tetragonal AlCoNbRu(110) slab (P4mm, no. 99), slab thickness = 4.3 Å; DFT-PBEsol; surface energy per unit area: 2.1 J m⁻²
hexagonal CrN3Sr3 (P6_3/m, no. 176), Co on the Cr site (CoCr), site fraction 1/4; SevenNet-0 (machine-learned potential); substitution energy E_sub: 2.1 eV
Be3Ni (I4/mmm), neutral H interstitial, 36-atom cell; DFT (r2SCAN); electronic DOS in a window of about ±0.4 eV centered on the Fermi energy: 0.223 states/eV per atom
Ni2Ge (P63/mmc); DFT-PBE; electronic DOS in a window of about ±0.2 eV centered on the Fermi energy: 0.594 states/eV per atom
Pd3Ni (C2/c); DFT (r2SCAN); electronic DOS in a window of about ±0.2 eV centered on the Fermi energy: 0.829 states/eV per atom; spin polarization ratio near the Fermi energy: -59.56 %; largest single-site spin moment (m_max): 1.117 μB
KY2CuS4 (Cmcm); PBE0+D3(BJ); theoretical band-gap energy: 2.6 eV
rhombohedral BiSbSeTe2 (R3m, no. 160), atomically thin sheet, 2 layers thick; PBE+D3(BJ); CBM effective mass: 0.09 m₀
D023 zirconium trialuminide(100) slab (I4/mmm, no. 139), slab thickness = 6.0 Å; DFT (r2SCAN); work function φ: 4.4 eV [measured: ZrAl3 (phase not stated): work function 3.31 eV (1400 K, approximate)]
rhombohedral ordered Ga1.5Al0.5O3 (R3, no. 146), Pb on the Al site (PbAl), site fraction 1/4; DFT-PBEsol (remark: doubtful: it includes the strain energy of another functional's geometry); substitution energy E_sub: 7.5 eV
rhombohedral copper chromium diselenide (CuCrSe2) (R3m, no. 160), (11-20) slab, slab thickness = 3.7 Å; DFT-PBEsol; ⟨dNN⟩: 2.350 Å; height difference between the highest and lowest nuclei in the film: 2.402 Å; shortest nearest-neighbor distance: 2.339 Å
monoclinic CuNiS2Se2(110) slab (P2/m, no. 10), slab thickness = 8.7 Å; DFT-PBEsol; surface energy per unit area: 0.3 J m⁻²
wurtzite Si0.5Ge0.5(10-10) slab, slab thickness 3.4 Å, H-passivated; DFT-PBE; CBM depth below vacuum: 3.3 eV